DFT results

At the GGA-PBEsol level, the point defect Bi_{Mn} in CaMnC2O6 (R-3) (1 out of 4) (remark: doubtful: two programs disagree under PBEsol) shows a net spin moment of the cell of 14 μB.
At the GGA-PBEsol level, the point defect W_{Al} in 2H delafossite AgAlO2 (1 out of 8) (remark: doubtful: the moment doesn't fit the electron count, so bands are partly filled on this k-mesh) shows a net spin moment of the cell of 2.562 μB and a largest spin moment on one atom of 1.127 μB.
According to HSE, the neutral point defect v_{In} in In2GaAl3Sb6 (Pmm2) (48 atoms per supercell) (remark: doubtful) has a net spin moment of the cell of 0.002 μB and a largest spin moment on one atom of 0.001 μB.
At the GGA-PBEsol level, the point defect Sn_{In} in InAl5PAs5 (P3m1) (1 out of 4) (remark: doubtful: the moment doesn't fit the electron count, so bands are partly filled on this k-mesh) shows a net spin moment of the cell of 0.765 μB and a largest spin moment on one atom of 0.071 μB.